{"compound": "shorted thin-film capacitor of wurtzite-structured Al0.67Sc0.33N(0001) with Zr-terminated ZrN(111) as top and bottom electrodes", "system": "8 cation planes in the film, cation-ordered with zigzag chains of the minority species, lattice mismatch taken up by straining the rock-salt ZrN, sharp-interface monodomain model", "method": "TASK on r2SCAN+rVV10 geometries", "remark": "not checked against measurements", "normal component of the electric field within the film (negative if directed against the polarisation) [MV/cm]": -2.5}
{"compound": "polar Pca2_1 ZrO2(001) slab between the (0001) faces of two titanium electrodes shorted together", "system": "hcp titanium constrained to the film's in-plane cell, film 8 cationic layers thick, one domain, sharp interfaces, polarization defined against the cubic fluorite parent", "method": "r2SCAN+rVV10", "remark": "not checked against measurements; the film became distorted at an interface", "normal component of the electric field within the film (negative if directed against the polarisation) [MV/cm]": -0.5}
{"compound": "a shorted capacitor of wurtzite GaN (0001) between Hf(0001) electrodes", "system": "8 cation planes thick, hcp Hf strained to fit the film, single domain", "method": "PBEsol on r2SCAN+rVV10 geometries", "remark": "not checked against measurements; an interface reacted; a band edge may be pinned at the Fermi level", "normal component of the electric field within the film (negative if directed against the polarisation) [MV/cm]": 6.3}
{"compound": "polar Pca2_1 Hf0.5Zr0.5O2(001) slab between the (110) faces of two tungsten electrodes shorted together", "system": "monodomain layer 8 cation planes thick, ordered cation sublattice, abrupt junctions, bcc W strained to be commensurate with the layer, P measured from cubic fluorite, O-rich upper interface (1/6 extra per outermost cation), polarized toward it", "method": "r2SCAN+rVV10", "remark": "not checked against measurements", "normal component of the electric field within the film (negative if directed against the polarisation) [MV/cm]": 1.5}
{"compound": "a shorted capacitor of polar (Pca21) ZrO2 (001) between Ag(111) electrodes", "system": "8 cation planes thick, fcc Ag strained to fit the film, abrupt single-domain model, polarization counted from cubic fluorite", "method": "r2SCAN+rVV10", "remark": "not checked against measurements; the electrode is strained by up to 5.3%", "normal component of the electric field within the film (negative if directed against the polarisation) [MV/cm]": -0.5}
{"compound": "short-circuited MoN(0001)/ZrO2(111)/MoN(0001) capacitor with a polar Pca2_1 film and N-terminated electrodes", "system": "single-domain film of 6 cation layers, sharp interfaces, MoN (NiAs structure) strained to the film lattice, P relative to cubic fluorite", "method": "RPBE on r2SCAN+rVV10 geometries", "remark": "not checked against measurements; an electrode reconstructed; the film became distorted at an interface", "normal component of the electric field within the film (negative if directed against the polarisation) [MV/cm]": -1.7}
{"compound": "ferroelectric t-PbTiO3(001) (P4mm) between (001)-oriented platinum plates with no voltage across them", "system": "17 cation planes thick, ending in TiO2, fcc Pt strained to fit the film, abrupt single-domain model, with Sn in place of all the outermost cations at its top interface, polarized away from the top interface", "method": "RPBE on r2SCAN+rVV10 geometries", "remark": "not checked against measurements", "normal component of the electric field within the film (negative if directed against the polarisation) [MV/cm]": -0.8}
{"compound": "a shorted capacitor of wurtzite AlN (0001) between Ti-ended TiN(111) electrodes", "system": "10 cation planes thick, rock-salt TiN strained to fit the film, abrupt single-domain model", "method": "LDA on r2SCAN+rVV10 geometries", "remark": "not checked against measurements; sensitive to spin", "normal component of the electric field within the film (negative if directed against the polarisation) [MV/cm]": 1.3}
{"compound": "ferroelectric t-BaTiO3(001) (P4mm) between (001)-oriented platinum plates with no voltage across them", "system": "21 cation planes thick, ending in TiO2, fcc Pt strained to fit the film, abrupt single-domain model", "method": "PBEsol on r2SCAN+rVV10 geometries", "remark": "not checked against measurements; carriers spilled into the film in r2SCAN+rVV10, so barriers and fields reflect a pinned band edge, not the interface", "normal component of the electric field within the film (negative if directed against the polarisation) [MV/cm]": -1.3}
{"compound": "ferroelectric t-PbTiO3(001) (P4mm) between (001)-oriented iridium plates with no voltage across them", "system": "17 cation planes thick, ending in PbO, fcc Ir strained to fit the film, abrupt single-domain model", "method": "r2SCAN+rVV10", "remark": "not checked against measurements", "normal component of the electric field within the film (negative if directed against the polarisation) [MV/cm]": 0.6}
{"compound": "a shorted capacitor of tetragonal (P4mm) BaTiO3 (001) between TiC(001) electrodes", "system": "17 cation planes thick, ending in TiO2, rock-salt TiC strained to fit the film, abrupt single-domain model", "method": "RPBE on r2SCAN+rVV10 geometries", "remark": "not checked against measurements; the electrode is strained by up to 8.2%; carriers spilled into the film in r2SCAN+rVV10, so barriers and fields reflect a pinned band edge, not the interface", "normal component of the electric field within the film (negative if directed against the polarisation) [MV/cm]": -2.3}
{"compound": "a shorted capacitor of polar (Pca21) Hf0.5Zr0.5O2 (001) between Ti-ended TiN(111) electrodes", "system": "8 cation planes thick, ordered alloy, at -1% biaxial strain, rock-salt TiN strained to fit the film, abrupt single-domain model, polarization counted from cubic fluorite", "method": "RPBE on r2SCAN+rVV10 geometries", "remark": "not checked against measurements", "normal component of the electric field within the film (negative if directed against the polarisation) [MV/cm]": -0.5}
{"compound": "KNbO3(001) thin-film capacitor (polar tetragonal P4mm phase) with Co-terminated CoAl(001) electrodes at zero bias (short circuit)", "system": "17 cation layers, KO-terminated, CsCl-type CoAl strained to match the film, abrupt interfaces, single domain", "method": "RPBE on r2SCAN+rVV10 geometries", "remark": "not checked against measurements; sensitive to spin; carriers spilled into the film in r2SCAN+rVV10, so barriers and fields reflect a pinned band edge, not the interface", "normal component of the electric field within the film (negative if directed against the polarisation) [MV/cm]": -2.1}
{"compound": "P4mm PbTiO3(001) ferroelectric capacitor with RuO2-terminated SrRuO3(001) top and bottom electrodes in short circuit", "system": "17 cation planes with PbO outermost, SrRuO3 (Pm-3m perovskite) strained to the film's in-plane cell, sharp-interface monodomain model", "method": "TASK on r2SCAN+rVV10 geometries", "remark": "not checked against measurements; a band edge is near the Fermi level in r2SCAN+rVV10, so carriers may spill into the film", "normal component of the electric field within the film (negative if directed against the polarisation) [MV/cm]": -4.6}
{"compound": "MFM capacitor at 0 V (ferroelectric: Pca21 ZrO2 (001), both electrodes: Co-terminated CoSi2 (001))", "system": "monodomain ferroelectric 8 cation layers thick, CoSi2 (CaF2 structure) constrained to its in-plane lattice, abrupt interfaces, polarization with respect to Fm-3m fluorite", "method": "LDA on r2SCAN+rVV10 geometries", "remark": "not checked against measurements", "normal component of the electric field within the film (negative if directed against the polarisation) [MV/cm]": 5.7}
{"compound": "Pt(111)/wz-Zn0.67Mg0.33O(0001)/Pt(111) heterostructure under short-circuit conditions", "system": "MFM stack with abrupt interfaces, single-domain FE of 8 cation layers, lower-fraction cation in ordered zigzag chains, FCC platinum strained to the FE lattice", "method": "PBEsol on r2SCAN+rVV10 geometries", "remark": "not checked against measurements; a band edge may be pinned at the Fermi level", "normal component of the electric field within the film (negative if directed against the polarisation) [MV/cm]": 3.1}
{"compound": "ferroelectric t-PbTiO3(001) (P4mm) between (001)-oriented vanadium plates with no voltage across them", "system": "16 cation planes thick, ending in TiO2 below and PbO above, bcc V strained to fit the film, abrupt single-domain model, polarized toward the top interface", "method": "RPBE on r2SCAN+rVV10 geometries", "remark": "not checked against measurements; the electrode is strained by up to 7.9%; carriers spilled into the film in r2SCAN+rVV10, so barriers and fields reflect a pinned band edge, not the interface", "normal component of the electric field within the film (negative if directed against the polarisation) [MV/cm]": 0.3}
{"compound": "Al(111)/wz-Al0.67Sc0.33N(0001)/Al(111) heterostructure under short-circuit conditions", "system": "8 cation planes thick, ordered alloy with zigzag chains of the rarer cation, fcc Al strained to fit the film, abrupt single-domain model, with 1/3 H added for each outermost cation at its top interface, polarized toward the top interface", "method": "TASK on r2SCAN+rVV10 geometries", "remark": "not checked against measurements; an electrode reconstructed", "normal component of the electric field within the film (negative if directed against the polarisation) [MV/cm]": 0.6}
{"compound": "MFM capacitor at 0 V (ferroelectric: Pca21 ZrO2 (111), both electrodes: N-terminated VN (111))", "system": "thickness: 6 cation planes, electrodes: VN (B1) strained to the film, model: abrupt single-domain, P reference: cubic fluorite", "method": "r2SCAN+rVV10", "remark": "not checked against measurements; the electrode is strained by up to 6.5%; an electrode reconstructed", "normal component of the electric field within the film (negative if directed against the polarisation) [MV/cm]": 2.4}
{"compound": "shorted thin-film capacitor of wurtzite-structured Al0.75Y0.25N(0001) with Ta-terminated TaN(111) as top and bottom electrodes", "system": "8 cation planes in the film, cation-ordered with zigzag chains of the minority species, lattice mismatch taken up by straining the rock-salt TaN, sharp-interface monodomain model", "method": "PBEsol on r2SCAN+rVV10 geometries", "remark": "not checked against measurements; the electrode is strained by up to 7.8%; an electrode reconstructed", "normal component of the electric field within the film (negative if directed against the polarisation) [MV/cm]": 2.1}
{"compound": "a shorted capacitor of polar (Pca21) ZrO2 (001) between Re(0001) electrodes", "system": "8 cation planes thick, hcp Re strained to fit the film, abrupt single-domain model, polarization counted from cubic fluorite", "method": "RPBE on r2SCAN+rVV10 geometries", "remark": "not checked against measurements; the electrode is strained by up to 6.0%", "normal component of the electric field within the film (negative if directed against the polarisation) [MV/cm]": 3.1}
{"compound": "a shorted capacitor of wurtzite Al0.75Sc0.25N (0001) between B-ended TiB2(0001) electrodes", "system": "8 cation planes thick, ordered alloy with zigzag chains of the rarer cation, AlB2-type TiB2 strained to fit the film, abrupt single-domain model", "method": "PBEsol on r2SCAN+rVV10 geometries", "remark": "not checked against measurements; the electrode is strained by up to 6.8%", "normal component of the electric field within the film (negative if directed against the polarisation) [MV/cm]": 7.0}
{"compound": "ferroelectric t-BaTiO3(001) (P4mm) between (001)-oriented palladium plates with no voltage across them", "system": "17 cation planes thick, ending in TiO2, fcc Pd strained to fit the film, abrupt single-domain model", "method": "RPBE on r2SCAN+rVV10 geometries", "remark": "not checked against measurements; carriers spilled into the film in r2SCAN+rVV10, so barriers and fields reflect a pinned band edge, not the interface", "normal component of the electric field within the film (negative if directed against the polarisation) [MV/cm]": -1.8}
{"compound": "P4mm KNbO3(001) ferroelectric capacitor with IrO2-terminated SrIrO3(001) top and bottom electrodes in short circuit", "system": "17 cation planes with KO outermost, SrIrO3 (Pm-3m perovskite) strained to the film's in-plane cell, sharp-interface monodomain model", "method": "RPBE on r2SCAN+rVV10 geometries", "remark": "not checked against measurements; sensitive to spin; a band edge may be pinned at the Fermi level", "normal component of the electric field within the film (negative if directed against the polarisation) [MV/cm]": -2.7}